At the one-shot HSE06 on r²SCAN+rVV10 orbitals and geometries level, a free-standing (010) film of 6 cation layers cut from antipolar orthorhombic (Pbca) HfO2 (indexed on a 10.0 × 5.2 × 5.0 Å cell, with 2 HF taken up on each face per 50 Å² cell) (remark: not checked against measurements; sensitive to the arrangement of H; the k-mesh can miss a band edge) shows a depth of the bulk conduction band minimum below the mean vacuum level of the two faces of 2.44 eV.

According to one-shot HSE06 on r²SCAN+rVV10 orbitals and geometries, free-standing Al2O3(010) (θ parent phase, C2/m, thickness of 10 cation layers) (reference cell for hkl: 11.8 × 2.9 × 5.6 Å, adsorbate loading per face: 6 H2O per 64 Å²) (remark: not checked against measurements; sensitive to the arrangement of H; the k-mesh can miss a band edge) has a VBM depth below the mean vacuum level of the two faces of 6.65 eV, an EA (average of both surfaces) of 0.98 eV and a calculated band gap E_g (counting any surface states) of 5.67 eV.

At the RPBE level, Zn diffusion along the fcc Rh Σ3[1-10](111) STGB (remark: the same calculation in r2SCAN missed its lab check) shows an E_m(Zn_Rh–V_Rh) along [1-10] of 1.47 eV and an E_m(Zn_Rh–V_Rh) along [11-2] of 1.47 eV.

According to DFT-HSE06, an Au-on-Al substitution (Au_Al) in AlN (charge +2, spin 1, about C3v symmetry, nucleus: N with 4 Al at 1.87 to 1.90 Å, 2.91 Å from the atom with the most spin, mean of 6 alike) has a ¹⁴N Fermi contact hyperfine constant of 1.24 MHz, a ¹⁴N anisotropic hyperfine constant b (A∥ = a + 2b) of 1.09 MHz, a ¹⁴N quadrupole coupling constant e²qQ/h of 0.10 MHz, a spin density integrated over the atom's Voronoi cell of 0.037 electrons, a s-projected spin magnetization within the atom's PAW sphere of 0.001 electrons and an integrated p spin density inside the atomic PAW sphere of 0.028 electrons.

At the DFT-r2SCAN level, F-doped cubic SrTiO3 (Pm-3m) with 4.17% of the O sites substituted (2.1×10²¹ cm⁻³) (periodic charge-neutral doping, pristine r2SCAN lattice constants) (remark: not checked against measurements; forms that distort the whole host were lower) shows a (E_F − E_CBM)_SOC − (E_F − E_CBM)_noSOC for the rigid-band pristine host with the same number of electrons of 0.010 eV.

At the r²SCAN+rVV10 level, the reaction O-SiH2(NHtBu)* + NH3 → O-SiH(NH2)(NHtBu)* + H2 (co-reactant's ligand exchange; following O-H* + SiH2(NHtBu)2 → O-SiH2(NHtBu)* + tBuNH2; the grafted Si is bonded to one O of the surface) on α-cristobalite SiO2(101) with a single-silanol density of 4.9 nm⁻² (1.63 nm² supercell) (remark: this method missed its lab check on barriers; a higher saddle may lie on the way) shows an activation energy from the adsorbed state of 1.47 eV and a transition-state energy relative to the separated reactants of 0.78 eV.

According to HSE06//r²SCAN+rVV10, (111)-oriented bixbyite Y2O3 fluorinated to 3.1 bridging F per nm² and then covered with 2.1 adsorbed HF per nm² (1.94 nm² surface cell) has a change in vacuum level on surface modification, aligned to the potential in the slab interior of -0.73 eV.

At the RPBE//rev-vdW-DF2 level, AlCl adsorbed on Al-terminated NiAl(100) (remark: the same calculation in rev-vdW-DF2 missed its lab check) shows an E_ad (negative = bound) of -2.47 eV and an E_form (ref. Al(s), HCl(g), H2(g)) of -2.14 eV.

According to rev-vdW-DF2, an ordered monolayer of the phosphonic acid C4H11O3P (R-PO(OH)2 → RPO3H* + ½ H2, R = butyl) on theta-TaN(0001) terminated by Ta (areal density 4.48 nm⁻², 1-molecule supercell) has a number of gauche defects in the tails of 0 per cell, an average number of molecule–surface bonds of 3 per molecule and a mean O_ads–Ta_surf bond length of 2.24 Å.

According to LAK on r²SCAN geometries, an O atom (bonded to 1 In, 1 Ga and 1 Zn; 2.46 Å from the defect) at interstitial H (charge +1; as a hydroxyl; nearest metals Zn at 2.4 Å, In at 2.7 Å, In at 2.7 Å, In at 2.8 Å and Zn at 2.9 Å) in amorphous oxide with a metal composition of In:Ga:Zn = 2:1:2 (remark: such values missed their lab check; a learned potential made the glass) has an electric quadrupole coupling constant C_Q of the O-17 nucleus of 4.15 MHz.

According to DFT-r2SCAN, a N-on-O substitution (N_O) in hexagonal GeO2 (spin magnetic moments of 2 and 1 μB in charge states +1 and 0, respectively) (remark: the same atoms are lower as another defect; from an extrapolated curve; such values missed their lab check) has a reorganisation energy λ for q = +1, starting at the q = 0 equilibrium geometry of 1.03 eV and a Huang–Rhys factor S for relaxation in charge state +1 from the geometry of charge state 0 of 36.

According to LAK on r²SCAN geometries, a Ga atom (bonded to 4 O; 3.72 Å from the defect) at an O vacancy holding two H (charge +2; as one H on metal and a hydroxyl; the missing O was bonded to 1 In, 1 Ga and 1 Zn; nearest metals Zn at 1.9 Å, Ga at 2.1 Å, In at 2.9 Å, Ga at 3.3 Å and Ga at 3.3 Å) in amorphous oxide with a metal composition of In:Ga:Zn = 1:2:1 (remark: such values missed their lab check; a learned potential made the glass) has a ⁷¹Ga quadrupole coupling constant (C_Q) of -12.8 MHz.

At the r²SCAN on HSE06 geometries level, a pair made of a Ge-on-Ga substitution and a Mn-on-Ga substitution (Ge_Ga–Mn_Ga) in GaN (charge 0, spin 5/2, about C1 symmetry, nucleus: N with 1 Ge at 1.83 Å, 2 Ga at 1.94 to 1.95 Å and 1 Mn at 2.11 Å, 2.11 Å from the atom with the most spin) (remark: in a test radical the isotropic part was over 25% off the all-electron value) shows a ¹⁴N Fermi contact hyperfine constant of 2.40 MHz and a ¹⁴N anisotropic hyperfine constant b (A∥ = a + 2b) of 0.41 MHz.

At the DFT-PBEsol level, a pair made of a P-on-Si substitution and a Si vacancy defect (P_Si–Vac_Si) in 3C-SiC (F-43m) (at the energy minimum of the migration path) (remark: a rival form or path lies close; not checked against measurements) shows an Ω_rel at q = 0 of -9.8 Å^3.

According to DFT-HSE06, a Re-on-Si substitution (Re_Si) in β-Si3N4 (P6_3/m) (charge +1, spin 1, about Cs symmetry, nucleus: Si with 4 N at 1.73 to 1.76 Å, 3.25 Å from the atom with the most spin, mean of 2 alike) has a spin density integrated over the atom's Voronoi cell of 0.014 electrons, a s-projected spin magnetization within the atom's PAW sphere of 0.003 electrons, an integrated p spin density inside the atomic PAW sphere of 0.006 electrons and an atomic d spin population ρ_d (PAW sphere) of 0.003 electrons.

At the DD-RSH-CAM level, Li in an interstitial position (Li_i) in zinc-blende AlP (F-43m) (remark: a lower state may be missing; this method missed its lab check) shows an upper limit of the stable charge-state range of 1 e and a lowest thermodynamically stable charge state of 0.00 e.